With DFT (r2SCAN), we obtain for Rh substituting for Al at the Σ3 (111)[1-10] symmetric tilt grain boundary in RhAl with the CsCl structure (substituting on the most open Al site, one antisite atom per 0.61 nm²) (remark: not checked against measurements) a bulk-to-segregation-site energy difference for the solute, substitutional in bulk RhAl as reference (negative = exothermic segregation) of -0.50 eV.